compound	symmetry	method	result
rhombohedral gold aluminum sulfide AuAlS2	R-3m, #166	r²SCAN	lowest hole effective mass in any crystal direction 0.67 m0; maximum eigenvalue of the hole effective-mass tensor 0.67 m0; separation ΔE between the top valence band and the next lower band at the hole band edge 1.12 eV; minimum interband spacing to the next-higher band over near-edge electron states 1.84 eV; minimum vertical separation between the two highest valence bands near the VBM (r2SCAN) 0.01 eV
C15 W2Hf	-	anisotropic Eliashberg theory in PBEsol	Tc obtained by solving the anisotropic Eliashberg equations 0.0 K
monoclinic palladium hafnium selenide PdHf2Se6	C2/m, #12	r²SCAN+rVV10	cell volume per atom 24 Å³/atom
tetragonal titanium niobium hydride Ti2NbH2	I4/mmm, #139	linear response in PBEsol	electron-phonon coupling strength 0.88
Ba(N3)Cl	P21/m	r²SCAN	density 3.67 g/cm^3; E_hull (compound itself excluded from the hull) 15 meV/atom; cohesion energy 4.62 eV atom⁻¹
tetragonal MoGeSi	P4/nmm, #129	PBEsol	electrical resistivity at 300 K 15 μΩ cm
Lu2CI2	R-3m	HSE06	theoretical VBM–CBM gap 1.1 eV
tetragonal yttrium sulfide Y4S5	I4/m, #87	r²SCAN, from the optical spectrum	free-carrier plasma frequency ωp 4.00 eV